Li2Zn3Ga (R-3m, #166), (01-12) surface by r2SCAN => surface energy σ 0.9 J/m2
pyrochlore Sm2Zr2O7, (211) surface by r2SCAN => surface energy σ 1.8 J/m2
Na6GaAs3 (P21/c, #14), (111) surface by r2SCAN+rVV10 => surface energy σ 0.5 J/m2
U2GaAl3 (R-3m, #166), (0001) surface by r2SCAN => surface energy σ 1.4 J/m2
LiPt2 (Fd-3m, #227), (311) surface by r2SCAN => surface energy σ 1.5 J/m2
TiCdAl2 (P4/mmm, #123), (101) surface by r2SCAN => surface energy σ 1.6 J/m2
AgZnGaS3 (I-42d, #122), (103) surface by r2SCAN+rVV10 => surface energy σ 0.6 J/m2
La2Pd4Ga3 (Cmce), (041) surface by r2SCAN => surface energy σ 1.1 J/m2
Sc2Al (P63/mmc), (21-30) surface by r2SCAN+rVV10 => surface energy σ 1.6 J/m2
Y2NiRh4B4 (Fmmm), (111) surface, no spin by r2SCAN => surface energy σ 2.0 J/m2
SrCa3Pt (Pbcm, #57), (102) surface by r2SCAN => surface energy σ 0.6 J/m2
Sr16HfGe15O48 (Fm-3m), (111) surface by r2SCAN => surface energy σ 1.7 J/m2
ScOsGe (P-62m, #189), (10-11) surface by r2SCAN => surface energy σ 2.0 J/m2
Sr5Ti2N6 (P-1), (001) surface by r2SCAN => surface energy σ 0.7 J/m2
TiNbB4 (P6/mmm, #191), (11-24) surface by r2SCAN+rVV10 => surface energy σ 3.0 J/m2
Fe5Ni3 (Cmmm, #65), (201) surface by r2SCAN => surface energy σ 2.5 J/m2
Pd4Cu3Ge (I4/mmm), (114) surface by r2SCAN => surface energy σ 1.5 J/m2
UCoNi (Imma, #74), (110) surface by r2SCAN => surface energy σ 2.0 J/m2
brown phase BaNd2CuO5, (100) surface by r2SCAN => surface energy σ 1.3 J/m2
LaPdIn4 (Cmcm, #63), (150) surface by r2SCAN => surface energy σ 0.8 J/m2
beta-YAl3, (01-12) surface by r2SCAN => surface energy σ 1.3 J/m2
Ag3Au3In (P63/m), (12-30) surface by r2SCAN => surface energy σ 0.8 J/m2
AuSi15C16 (Cm, #8), (001) surface by r2SCAN => surface energy σ 2.2 J/m2
YAgSn (P-62m, #189), (11-20) surface by r2SCAN => surface energy σ 1.2 J/m2